{"formula": "Si", "case": "Se_Si-F_i pair, charge 0, spin 1/2, about Cs symmetry, nucleus: Si with 1 F at 1.62 Å and 3 Si at 2.32 to 2.33 Å, 4.44 Å from the atom with the most spin", "xc": "HSE06", "remark": "probably depends on the cell's size; sensitive to the k-mesh; the isotropic part lacks core polarization", "principal ²⁹Si hyperfine value (smallest in size) [MHz]": -14.9, "principal ²⁹Si hyperfine value (middle in size) [MHz]": -14.9, "principal ²⁹Si hyperfine value (largest in size) [MHz]": -18.8}